Computed values

formula & symmetry & case & method & remark & result \\
\hline
C26H12S8 & P-1 & - & rVV10 & doubtful & CBM effective mass 2.77 m0 \\
Au3Cu2 & P-3m1 & - & DFT-PBEsol & - & atomic volume 16.0 Å³ per atom \\
Cu2CdTiSe4 & Amm2 & - & DFT-r2SCAN & - & atomic volume 23.5 Å³ per atom \\
CuAlS2 & P4_2/m & - & DFT-PBEsol & - & formation energy from the elements -0.67 eV/atom \\
TaIr2 & Fd-3m & on the lattice of TaCo2 & DFT-PBEsol & - & near-Fermi-level density of states (DOS, window half-width ≈ 0.2 eV) 0.779 states/eV per atom; shear modulus (VRH average) 334.0 GPa; isotropic Young's modulus in the Voigt–Reuss–Hill (VRH) scheme 890.1 GPa; C11 1219 GPa; C12 720.0 GPa; C44 405.8 GPa \\
C22H14N2O2S & C2/c & +1.6% biaxial strain in the (100) plane & SCC-DFTB+LJ (tight binding) & doubtful & CBM effective mass 9.32 m0 \\
Pb2SnS3 & Pmmn & - & DFT-PBEsol & - & atomic volume 25.1 Å³ per atom \\
Cu2MnTiS4 & Fmm2 & - & DFT-PBEsol & - & formation energy from the elements -0.71 eV/atom \\
Zr4RuAu & P4/mmm & - & WC & - & near-Fermi-level density of states (DOS, window half-width ≈ 0.2 eV) 0.625 states/eV per atom \\
MgMnGe & P4/nmm & - & DFT-r2SCAN & doubtful; without LO-TO splitting & highest-frequency Γ mode without LO–TO splitting 255 cm-1 \\
WMo4Ge3 & I4/mcm & - & PET-MAD-S 1.6 (machine-learned potential) & - & formation energy from the elements -0.05 eV/atom \\
CaMg2P2 & I4/mmm & - & DFT-r2SCAN & - & computed band gap Eg 0.81 eV \\